Compound; System; Theory; Remark; Result
amorphous SiO2 with 4.1 OH per nm²; band of the scissor of SiH2 bonded to I and O (one mode per cell) at the reacting site after the step O-H* + SiH2I2 → O-SiH2I* + HI, 1.5 nm² cell; DFT (PBEsol); "not checked against measurements; one small patch, and a learned potential made the glass; the product may have lower forms; rough, from few k-points"; IR band intensity per simulation cell (sum over both field directions parallel to the surface) 35 km/mol
(2×1) Si(001) with H termination everywhere else; "band of the Si-Cl stretch of Cl bonded to Si (mixed with the motion of the slab's own bonds; one mode per cell) at the reacting site before the step Cl* + H* → HCl(g) (with both atoms from the first of two neighbouring top atoms that aren't dimerised (SiH-Cl and SiH-H); each site atom also has an outer H), 2.4 nm² surface cell"; rev-vdW-DF2; not checked against measurements; IR intensity per cell from the dynamic dipole normal to the surface 23 km/mol
H-covered In0.5Ga0.5P(001)-2×2; "band of the P-P stretch of PH2 bonded to P (mixed with the motion of the slab's own bonds; one mode per cell) at the reacting site after the step PH3(g) + H* → PH2* + H2(g) (at a surface P atom; with one H on each dimer), 1.3 nm² surface cell"; DFT (PBEsol); "not checked against measurements; the product may have lower forms; rough, from few k-points"; IR band intensity per simulation cell (sum over both field directions parallel to the surface) 2.3 km/mol
aminated monoclinic HfO2(001), with 3.8 bridging NH2 and 3.8 bridging OH per nm²; "band of the twist of NH2 bonded to two Hf (mixed with the wag of NH2 bonded to two Hf; 4 modes per cell), 1.1 nm² surface cell"; r2SCAN+rVV10; not checked against measurements; IR intensity per cell from the dynamic dipole normal to the surface 6.2 km/mol
4H-SiC(11-20) surface with all other sites capped by H; band of the bend of SiH bonded to three C (6 modes per cell) at the reacting site before the step SiH4(g) → SiH3* + H* (at two bonded surface atoms (bare Si and bare C)), 1.1 nm² surface cell; DFT (PBEsol); "not checked against measurements; less sure, as it couples to atoms that were held"; IR intensity per cell from the dynamic dipole normal to the surface 13 km/mol
AlN(10-10), with one NH2 on each top Al and one H on each top N; band of the antisymmetric N-H stretch of weakly hydrogen-bonded NH2 bonded to Al (6 modes per cell) at the reacting site before the step N-H* + MoO2Cl2 → N-MoO2Cl* + HCl, 0.9 nm² cell; r2SCAN+rVV10; not checked against measurements; IR intensity per cell from the dynamic dipole normal to the surface 2.0 km/mol
β-Si3N4(0001) surface terminated with 6.0 NH2 and 6.0 NH per nm²; band of the rock of NH2 bonded to Si (7 modes per cell) at the reacting site before the step N-H* + MoCl5 → N-MoCl4* + HCl, 1.5 nm² surface cell; rev-vdW-DF2; not checked against measurements; IR intensity per cell from the dynamic dipole normal to the surface 4.8 km/mol
Ru(0001) with no preadsorbed species; "band of the N-N stretch of NH2 bonded to N and Ru (mixed with the skeletal bend at Ru bonded to N and 9 Ru; one mode per cell) at the reacting site after the step N2H4 → NHNH2* + H* (N2H4 dissociates at a bond to H), 1.0 nm² surface cell"; r2SCAN+rVV10; "not checked against measurements; the product may have lower forms"; IR intensity per cell from the dynamic dipole normal to the surface 3.3 km/mol